[r2SCAN+rVV10] C10H9Cl2HgN3 (P-1, #2): elastic constant (C24) = -2.6 GPa, elastic constant (C25) = -1.9 GPa, elastic constant (C26) = -0.1 GPa, elastic constant (C34) = 1.1 GPa, elastic constant (C35) = -5.1 GPa, elastic constant (C36) = -0.7 GPa
[r2SCAN+rVV10] KSb2 (C2/m, #12): elastic constant (C44) = 5.8 GPa, elastic constant (C55) = 7.5 GPa, elastic constant (C66) = 26.2 GPa, elastic constant (C15) = 0.6 GPa, elastic constant (C25) = 0.3 GPa, elastic constant (C35) = 0.0 GPa
[r2SCAN+U+rVV10] CoAuF6 (P-1): elastic constant (C24) = 6.1 GPa, elastic constant (C25) = -11.3 GPa, elastic constant (C26) = -2.6 GPa, elastic constant (C34) = -12.9 GPa, elastic constant (C35) = 14.1 GPa, elastic constant (C36) = -8.6 GPa
[r²SCAN] MgZrZnIn (Pmmm, #47): elastic constant (C11) = 148 GPa, elastic constant (C12) = 67.5 GPa, elastic constant (C13) = 56.4 GPa, elastic constant (C22) = 153 GPa, elastic constant (C23) = 38.3 GPa, elastic constant (C33) = 136 GPa
[r2SCAN+U] Ca2ZrMoO6 (P21/c, #14): elastic constant (C11) = 261 GPa, elastic constant (C12) = 146 GPa, elastic constant (C13) = 90.3 GPa, elastic constant (C22) = 300 GPa, elastic constant (C23) = 89.4 GPa, elastic constant (C33) = 322 GPa
[r²SCAN] MgCdS2 (C2/m, #12): elastic constant (C46) = 1.0 GPa
[r2SCAN+rVV10] GeNTe (C2/m, #12): elastic constant (C44) = 1.0 GPa, elastic constant (C55) = 4.7 GPa, elastic constant (C66) = 19.8 GPa, elastic constant (C15) = -0.9 GPa, elastic constant (C25) = -0.6 GPa, elastic constant (C35) = -0.1 GPa
[r²SCAN] Ca4Ni4Ge3 (Cmcm): elastic constant (C11) = 157 GPa, elastic constant (C12) = 42.5 GPa, elastic constant (C13) = 49.7 GPa, elastic constant (C22) = 102 GPa, elastic constant (C23) = 53.1 GPa, elastic constant (C33) = 130 GPa
[r2SCAN+U+rVV10] Fe(H2PO4)2·2H2O (P21/c, #14): elastic constant (C46) = -4.1 GPa
[r²SCAN] Hf2Ta2C3 (C2/m, #12): elastic constant (C46) = -5.6 GPa
[r²SCAN] ZrRuIrZn (Pmmm, #47): elastic constant (C11) = 258 GPa, elastic constant (C12) = 174 GPa, elastic constant (C13) = 201 GPa, elastic constant (C22) = 281 GPa, elastic constant (C23) = 140 GPa, elastic constant (C33) = 291 GPa
[r²SCAN] Y6C2O2N (C2/m, #12): elastic constant (C46) = -8.6 GPa